Calculated properties

1. La2ZnPtO6 (space group R-3): HSE06 hybrid DFT unit-cell edge length a 5.697 angstrom, unit cell dimension c 13.31 angstrom, mass per unit volume 8.449 g/cm3, average distance from each atom to its closest neighbor 2.085 angstrom, minimum nearest-neighbour distance 2.004 angstrom